{"formula": "cubic barium calcium iron oxide (Ba2CaFeO6)", "sg": "Fm-3m, cubic", "case": "(110) slab, film thickness 11.5 Å", "xc": "HSE", "highest spin moment of any atom [Bohr magnetons]": 2.716}
{"formula": "hexagonal tantalum tungsten vanadium sulfide (Ta2WVS8)", "sg": "P-6m2, hexagonal", "case": "niobium-for-tantalum substitution, site fraction 1/6", "xc": "HISS", "highest spin moment of any atom [Bohr magnetons]": 1.210}
{"formula": "monoclinic cesium potassium osmium oxide (Cs2K2OsO4)", "sg": "C2/m, monoclinic", "case": "(010) slab, film thickness 12.8 Å", "xc": "HSE", "highest spin moment of any atom [Bohr magnetons]": 0.977}
{"formula": "VFe4AlSi2", "sg": "R-3m", "case": "(11-20) surface, 3.9 Å film", "xc": "r²SCAN", "remark": "doubtful", "highest spin moment of any atom [Bohr magnetons]": 2.523}
{"formula": "MnTeMoO6", "sg": "P21212", "case": "sheet, 2 layers", "xc": "HSE", "remark": "not the ground state", "highest spin moment of any atom [Bohr magnetons]": 4.591}
{"formula": "monoclinic H2FePO5", "sg": "C2/c, monoclinic", "xc": "GGA-PBEsol", "remark": "not the ground state", "highest spin moment of any atom [Bohr magnetons]": 3.904}
{"formula": "beta-CeZnPO", "xc": "HSE", "highest spin moment of any atom [Bohr magnetons]": 0.887}
{"formula": "orthorhombic vanadium selenide (VSe)", "sg": "Cmcm, orthorhombic", "xc": "WC", "highest spin moment of any atom [Bohr magnetons]": 2.194}
{"formula": "monoclinic NiB2O4", "sg": "C2/c, monoclinic", "xc": "LAK", "remark": "not the ground state", "highest spin moment of any atom [Bohr magnetons]": 1.719}
{"formula": "BaVAs2O8", "sg": "C2/m", "xc": "HSE", "highest spin moment of any atom [Bohr magnetons]": 0.855}
{"formula": "orthorhombic Mg2SiO4", "sg": "Cmc2_1, orthorhombic", "case": "ruthenium-for-silicon substitution, site fraction 1/6", "xc": "r2SCAN+D3(BJ)-ATM", "remark": "doubtful: differences from other cells or methods may come from unequal k-meshes, smearings or other settings", "highest spin moment of any atom [Bohr magnetons]": 1.208}
{"formula": "beta-RbCrCl3", "sg": "C2/m", "case": "(100) surface, 12.0 Å film", "xc": "GGA-PBEsol", "remark": "not the ground state", "highest spin moment of any atom [Bohr magnetons]": 3.481}
{"formula": "CaV2O5", "sg": "P21/m", "xc": "GGA-PBEsol", "remark": "doubtful: it relaxed to a cell whose proportions differ from the given one's by over 8%", "highest spin moment of any atom [Bohr magnetons]": 0.625}
{"formula": "Cd12Hg4PS15", "sg": "Imm2", "xc": "r²SCAN", "remark": "doubtful", "highest spin moment of any atom [Bohr magnetons]": 0.130}
{"formula": "orthorhombic vanadium tantalum niobium oxide (V2TaNbO8)", "sg": "Cmm2, orthorhombic", "xc": "HSE", "highest spin moment of any atom [Bohr magnetons]": 1.857}
{"formula": "monoclinic Sr-Mn-Bi compound SrMnBi2", "sg": "C2, monoclinic", "case": "neutral bismuth vacancy (8-fold site), 32-site supercell", "xc": "HISS", "highest spin moment of any atom [Bohr magnetons]": 4.518}